Calculated properties

At the r²SCAN+rVV10 level, the reaction Sn-O + CH3OH → Sn-OCH3 + H-O of one molecule with one Sn-O bond in amorphous SnO2 (at one 2.09 Å bond picked for a low product, with the attacked Sn bonded to 6 O, and the leaving O to 3 Sn at angles of 106° and 124° to the bond, with the molecule beside it, before it reacts) (remark: a learned potential made the glass; other bonds change too) shows a Sn(attacked)–O(leaving) distance of 2.12 angstrom, a Sn···O separation of the attacked centre and the guest molecule's O of 3.85 angstrom, a d(O_molecule–H_transferred) of 1.12 angstrom and an interatomic distance between the departing O and the migrating H of 2.79 angstrom.

According to r²SCAN+rVV10, the reaction Sn-O + HF → Sn-F + H-O of one molecule with one Sn-O bond in non-crystalline ZnSnO3 (typical site, 2.08 Å Sn–O bond between the attacked Sn (bonded to 6 O) and the leaving O (bonded to 2 Zn and 2 Sn, at 100°, 102° and 129° to the bond), product side) (remark: a learned potential made the glass; other bonds change too; the molecule falls apart with no barrier; the attacked bond doesn't fully break) has a Sn(attacked)–O(leaving) distance of 2.17 angstrom, a Sn···F separation of the attacked centre and the guest molecule's F of 2.51 angstrom, a d(F_molecule–H_transferred) of 2.00 angstrom and an interatomic distance between the departing O and the migrating H of 0.98 angstrom.